According to optPBE-vdW, monoclinic Ga3In2P4Sb (#8) (remark: doubtful: the gap is so narrow that the bands may be inverted) has a mean electron effective mass of 0.03 m_e. According to PET-OMAD-S (machine-learned potential), tetragonal Rb2ZnGeTe4 (#121) has a shear modulus (Hill average) of 11.29 GPa, a Young's modulus (Hill average) of 28.42 GPa, an elastic constant C11 of 33.39 GPa, an elastic constant C12 of 12.16 GPa, an elastic constant C13 of 8.99 GPa and an elastic constant C33 of 51.30 GPa. At the N12 level, tetragonal Li2O (#136) shows a formation energy of -1.7 eV/atom. When Li2O (fluorite type, Fm-3m) is measured, the formation enthalpy is -142.4 kcal/mol, or -2.058 eV/atom (298 K). At the LAK level, trigonal InGa5P6 (#157) (keeping the InGa5As6 lattice) shows a calculated band gap of 1.6 eV. At the r2SCAN level, rhombohedral MgCdSi2S6 (#146) shows a formation energy of -0.8 eV/atom. According to PBEsol+DMFT, hexagonal Ni2InSn (#187) has a largest lasting moment of a d shell in the paramagnet of 0.034 μB, a largest instantaneous moment of a d shell of 0.969 μB and a mass enhancement of the quasiparticles of 1.204. At the r2SCAN+D3(BJ)-ATM level, Rb3Sc3Te4Se2 (C2/m) shows a hole mass (harmonic mean over directions) of 0.356 m_e and an energy of mixing from RbScTe2 and RbScSe2 in the R-3m structure of 14.68 meV/atom. At the LDA level, orthorhombic PtNO2F6 (#65) (under 1 GPa) shows a net magnetic moment of 0.1 μB/atom.